* CaAg2S2 (P-3m1), (11-20) surface, 6.2 Å film: HISS (remark: doubtful: it includes the strain energy of another functional's geometry) E_surf 0.68 J/m2
* Ba6NiAu(11-20) slab (P-31c, #163), 7.7 Å film: MACE-MPA-0 (machine-learned potential) E_surf 0.32 J/m2
* TiNb2Sn(110) slab (F-43m, #216), 4.6 Å film: WC (remark: doubtful: it includes the strain energy of another functional's geometry) E_surf 1.82 J/m2
* CuGaAl(101) slab (P4/nmm, #129), 9.9 Å film: r2SCAN+D3(BJ) E_surf 1.56 J/m2
* La2AgP2O (C2/m), (110) surface, 12.1 Å film: r2SCAN+D3(BJ) E_surf 1.35 J/m2
* BaCo2Ga5 (Immm), (100) surface, 8.1 Å film: hybrid DFT (HSE06) (remark: doubtful: it includes the strain energy of another functional's geometry) E_surf 1.14 J/m2
* SrAgZn2In (Imm2), (100) surface, 4.3 Å film: HISS (remark: doubtful: it includes the strain energy of another functional's geometry) E_surf 0.76 J/m2
* La2InGe(010) slab (Amm2, #38), 6.9 Å film: HSEsol (remark: doubtful: it includes the strain energy of another functional's geometry) E_surf 1.22 J/m2
* Y2Co3Ge(10-10) slab (P63/mmc, #194), 13.4 Å film: DFT (r2SCAN) E_surf 0.89 J/m2
* CrRu2(010) slab (Pnma, #62), 8.0 Å film: DFT (r2SCAN) (remark: doubtful: a missing or small moment may come from starting with too little spin, or none) E_surf 2.95 J/m2
* FrCuO (Cmcm), (100) surface, 9.1 Å film: DFT (r2SCAN) E_surf 0.25 J/m2
* MnCoSn4 (I422), (100) surface, 12.9 Å film: DFT (PBEsol) E_surf 1.00 J/m2